Task: estimate the rev-vdW-DF2 result for C substituting for N (CN) in Y2InN in R-3m, no. 166 (sublattice concentration 1/7).
Answer: average DOS within approximately ±0.4 eV of the Fermi level 0.567 states/eV per atom

Task: estimate the HSE result for diiron carbide (Fe2C) in Pbcm, no. 57.
Answer: average DOS within approximately ±0.4 eV of the Fermi level 0.334 states/eV per atom, degree of spin polarisation around E_F -19.42 % and largest local magnetic moment (spin contribution) 2.901 μB

Task: estimate the r2SCAN+D3(BJ) result for a neutral S interstitial in HfZrSSe3 in P-3m1 (48-atom cell, from the pure elements).
Answer: energy of formation 1.01 eV

Task: estimate the GGA-PBEsol result for B4PAs2Sb in Cm, no. 8 (remark: without LO-TO splitting).
Answer: top zone-centre optical mode 761 1/cm

Task: estimate the r²SCAN result for Al4GaP3As2 in Cm.
Answer: lattice parameter a 20.40 Å, lattice constant b 3.930 Å and c 5.549 Å

Task: estimate the HSE result for Al substituting for Hf (AlHf) in CdI2-type hafnium ditelluride (sublattice concentration 1/9).
Answer: average DOS within approximately ±0.4 eV of the Fermi level 0.162 states/eV per atom

Task: estimate the SevenNet-0 (machine-learned potential) result for titanium orthosilicate (TiSiO4) in P-421m, no. 113.
Answer: G_H 133.0 GPa, Hill-averaged Young's modulus 337.6 GPa, second-order elastic constant C11 317.1 GPa, second-order elastic constant C12 173.5 GPa, second-order elastic constant C13 180.5 GPa and second-order elastic constant C33 560.5 GPa

Q: What does SevenNet-0 (machine-learned potential) give for Cd5OS4 in I-4m2, no. 119?
A: The lowest ω_opt(Γ) (< 0 if imaginary) is 36.95 1/cm.

Task: estimate the r²SCAN result for In3Te2SeS in P-1, no. 2.
Answer: average DOS within approximately ±0.4 eV of the Fermi level 0.225 states/eV per atom

Task: estimate the r²SCAN result for Zn substituting for Mg in MgRh3B in C2 (1 in 6).
Answer: average DOS within approximately ±0.4 eV of the Fermi level 0.627 states/eV per atom

Task: estimate the HSE result for Cu substituting for Ir (CuIr) in Zr3Ir in C2, no. 5 (sublattice concentration 1/8).
Answer: energy of substitution 2.34 eV

Q: What does r²SCAN give for Te substituting for P (TeP) (next to 1 P) in Ba5P4 in Cmce, no. 64 (sublattice concentration 1/16) (remark: doubtful: a label or description may not fit the structure that was computed)?
A: The average distance from the dopant site to its nearest neighbor is 3.434 Å.

Task: estimate the r²SCAN result for Ac2O2BrCl in P4mm.
Answer: calculated E_g 4.85 eV

Task: estimate the rev-vdW-DF2 result for L12 trinickel silicide.
Answer: average DOS within approximately ±0.4 eV of the Fermi level 0.617 states/eV per atom

Task: estimate the GGA-PBEsol result for Fe5Co in P-3m1, no. 164.
Answer: average DOS within approximately ±0.4 eV of the Fermi level 1.403 states/eV per atom

Task: estimate the TASK result for the (001) surface of InAlSe2 in C2/c (7.4 Å film).
Answer: calculated E_g 2.66 eV

Task: estimate the r²SCAN result for the (110) surface of CuIn2Sn2 in C2/c (11.2 Å film) (remark: doubtful).
Answer: average DOS within approximately ±0.2 eV of the Fermi level 0.374 states/eV per atom

Task: estimate the HSE result for Sn3Sb4 in P-43m, no. 215.
Answer: calculated largest gap near E_F 0.426 eV and calculated E_LUMO − E_HOMO 0.426 eV

Q: What does HSE06+D3(BJ) give for Sb substituting for S in GaS in R-3m (1 in 26) (remark: doubtful: it includes the strain energy of another functional's geometry)?
A: The energy of substitution is 3.06 eV.

Q: What does GGA-PBEsol give for neutral Pt on the Nb site (PtNb) (site 2 of 6) in Nb14RuPt in Cmmm, no. 65 (32-atom supercell, referenced to the pure elements)?
A: The energy of formation is -1.57 eV.

Task: estimate the MS-PBEl result for a two-dimensional crystal of ordered MoSe1.8Te0.2 in Cm, no. 8 (2 ML) (remark: doubtful).
Answer: VBM depth below vacuum 5.31 eV

Q: What does r2SCAN+SOC give for CsZnInCl6 in P312 (remark: doubtful: it includes the strain energy of another functional's geometry)?
A: The formation energy is -1.61 eV per atom.

Task: estimate the r2SCAN+SOC result for Y6BiSe5 in C2/m, no. 12.
Answer: average DOS within approximately ±0.4 eV of the Fermi level 0.449 states/eV per atom

Q: What does rev-vdW-DF2 give for a two-dimensional crystal of YFBr2 in P63/mmc, no. 194 (1L)?
A: The EA is 3.74 eV.